r2SCAN meta-GGA run on CdZn₂Te₃ (space group C222₁, no. 20) finished: CBM effective mass = 0.10 m_e
SCAN+rVV10 run on CaAg₂Te₂ (space group P3̄m1, no. 164) finished: CBM effective mass = 0.14 m_e
HSE06 hybrid DFT run on MnAlSi (space group Pnma) finished: CBM effective mass = 0.88 m_e
r2SCAN meta-GGA run on Mg₄Zn₂S₄TeSe (space group Cm, no. 8) finished: CBM effective mass = 0.23 m_e
DFT (PBEsol) run on BaSr₂CaSe₂S₂ (space group P2/m, no. 10) (remark: doubtful) finished: CBM effective mass = 0.39 m_e
HSE06 hybrid DFT run on Cs₂TeS₂ (space group Cmc2₁, no. 36) finished: CBM effective mass = 0.56 m_e
rev-vdW-DF2 run on ZrSn₃S₄Se₄ (space group P3m1, no. 156) finished: CBM effective mass = 0.56 m_e
DFT-LDA run on Na2CdGeSe4 (space group I-4) finished: CBM effective mass = 0.21 m_e
r2SCAN+D3(BJ) run on Hf₄SnS₆Se₄ (space group P3m1, no. 156) finished: CBM effective mass = 0.54 m_e
MS0 run on PbGa₂Te₄ (space group Cccm, no. 66) finished: CBM effective mass = 0.25 m_e
LDA (VWN) run on Na₂BaSrBi₂ (space group P4̄m2, no. 115) finished: CBM effective mass = 0.12 m_e
r2SCAN meta-GGA run on Cs₅RbAu₄I₂ (space group C2/m, no. 12) finished: CBM effective mass = 0.51 m_e
DFT (PBEsol) run on Ca₂LaTaO₆ (space group R3̄, no. 148) finished: CBM effective mass = 0.76 m_e
DFT (PBEsol) run on MgCN2 (space group R-3m), at 4 GPa finished: CBM effective mass = 0.95 m_e
r2SCAN meta-GGA run on Li₂InGaSe₄ (space group I4̄, no. 82) finished: CBM effective mass = 0.26 m_e
DFT (PBEsol) run on Ba₂CdS₃ (space group Immm, no. 71) finished: CBM effective mass = 0.29 m_e
WC+SOC run on ordered ZnS₀.₇₅Te₀.₂₅ (space group I4̄2m, no. 121) finished: CBM effective mass = 0.14 m_e
DFT-LDA run on RbK3Na2P2 (space group P3m1) finished: CBM effective mass = 0.13 m_e
AK13 run on CaSnC4N4S4 (space group C2) (remark: doubtful) finished: CBM effective mass = 1.30 m_e
r2SCAN+D3(BJ) run on ScSb3Se4Te2 (space group Cm) finished: CBM effective mass = 0.31 m_e
DFT (PBEsol) run on Be2ZnHgSe4 (space group I-4) finished: CBM effective mass = 0.16 m_e
DFT (PBEsol) run on TiPdGe (space group F-43m) finished: CBM effective mass = 1.13 m_e
r2SCAN meta-GGA run on InGa₂Al₂N₅ (space group Imm2, no. 44) finished: CBM effective mass = 0.22 m_e
HSE06 hybrid DFT run on CsSbTeO₆ (space group P312, no. 149) finished: CBM effective mass = 0.49 m_e